DFT results

| crystal | case | method | remark | result |
|---|---|---|---|---|
| amorphous WO₃ with 4.1 × 10¹⁴ OH/cm² (model of W native oxide) | inhibitor layer of butanethiol (bound by BuSH + OH* → C4H9S* + H2O), slab cell with a surface area of 1.46 nm² | ωB97M-V//r2SCAN+rVV10 | r2SCAN+rVV10 missed its lab check on layers' densities and losses; one patch of a glass that a learned potential made; the full layer is unfavourable at 200 °C and 100 Pa; this layer may not form | reaction energy per added molecule from 3.4 to 4.1 per nm² 0.21 eV |
| bare Cu(111) | ordered monolayer of the thiol C12H10S (R-SH → RS* + ½ H2, R = biphenyl-4-yl) | optB88-vdW on rev-vdW-DF2 geometries | not checked against measurements; without the metal adatoms that real thiolates bind; a small difference, which magnifies errors | energy change per molecule added on taking the packing density from 3.64 to 4.55 per nm² (negative if energy is released) -1.5 eV; energy change per molecule added on taking the packing density from 4.55 to 5.21 per nm² (negative if energy is released) 1.4 eV |
| bare C54-TiSi2(001) | inhibitor layer of butanethiol (bound by BuSH → C4H9S* + H*), 1.57 nm² cell | RPBE//r2SCAN+rVV10 | r2SCAN+rVV10 missed its lab check on layers' densities and losses; the slab has a lower form | reaction energy per added molecule from 3.8 to 4.5 per nm² 0.16 eV; reaction energy per added molecule from 4.5 to 5.1 per nm² 0.33 eV; reaction energy per added molecule from 5.1 to 5.7 per nm² 1.95 eV |
| bare monoclinic HfO2(-111) | ordered monolayer of the alcohol C12H26O (R-OH → RO* + H*, R = dodecyl, H* on a surface anion) | BEEF-vdW on rev-vdW-DF2 geometries | not checked against measurements; a small difference, which magnifies errors; at one density or more, protons moved, so the layer isn't quite the equation's product | energy change per molecule added on taking the packing density from 2.29 to 4.58 per nm² (negative if energy is released) -1.2 eV |